First-principles data

Within DD-RSH-CAM, MnRb2Br4 (No. 139) (remark: not the ground state) is found to have a largest spin moment on one atom of 4.693 μB. Within PBEsol, Hg3ZnSTe3 (R3m) (remark: doubtful: the gap is so narrow that the bands may be crossed or inverted) is found to have a calculated smallest direct gap of 0.040 eV. HRhS2 (Pmn21) was studied in GW (G0W0@r2SCAN), where its onset of strong absorption (10 per μm) equals 1.601 eV, its reflectance at 589 nm equals 45.52 %, its refractive index at 589 nm equals 3.757, its extinction coefficient at 589 nm equals 2.226, its refractive index at 193 nm equals 1.711 and its extinction coefficient at 193 nm equals 1.425. GaIrTiBa (No. 216) was studied in PET-OMAD-S (machine-learned potential), where its elastic constant C11 equals 126.7 GPa, its elastic constant C12 equals 88.49 GPa and its elastic constant C44 equals -22.85 GPa.